trigonal Mo$_{4}$Nb$_{5}$ in #164, (0001) facet, 8.3 Å film by HSE12 (remark: doubtful: it includes the strain energy of another functional's geometry) → γ$_{surf}$ 2.8 J m-2
tetragonal AuC$_{2}$Rb in #123, (110) facet, 9.5 Å film by LDA (remark: doubtful: it includes the strain energy of another functional's geometry) → γ$_{surf}$ 0.3 J m-2
monoclinic Ba$_{2}$Bi$_{2}$In$_{2}$P in #12 by GGA-PBEsol (remark: without LO-TO splitting) → highest Γ-point phonon frequency 291 cm-1
tetragonal AsTeU in #129, (100) facet, 4.1 Å film by GGA-PBEsol → D(E) averaged from about 0.2 eV below to about 0.2 eV above E$_{F}$ 2.168 states/eV per atom, spin polarisation near the Fermi level 99.29 %, max. atomic spin moment m$_{s}$ 1.170 μ_B
tetragonal MoRu$_{2}$Ti$_{3}$ in #123, (110) facet, 8.7 Å film by GGA-PBEsol → γ$_{surf}$ 2.7 J m-2
ZrCuGa in F-43m by r²SCAN-L → D(E) averaged from about 0.4 eV below to about 0.4 eV above E$_{F}$ 0.222 states/eV per atom
tetragonal FeNb$_{2}$PtSn$_{2}$ in #122, neutral Nb-on-Fe antisite, 24-atom cell by PBEsol+DMFT → maximum long-time d-shell magnetic moment in the paramagnetic phase 0.285 μ_B, largest instantaneous d-electron local moment 1.747 μ_B
monoclinic PRuS in #14, (001) facet, 8.1 Å film by HSE → computed energy gap 0.0 eV
tetragonal CaLa$_{2}$Mg in #99, (110) facet, 13.0 Å film by HSE → work function 2.8 eV
Ir2Si in Fm-3m, (111) surface, 12.9 Å film by r²SCAN → γ$_{surf}$ 2.3 J m-2
BaPd2Sb2 in P4/nmm, Bi substituting for Sb (4-fold site), 1 in 12 by r²SCAN → substitutional energy 0.3 eV
orthorhombic BiCaPd in #62 by r²SCAN → cell volume per atom 24 Å³ per atom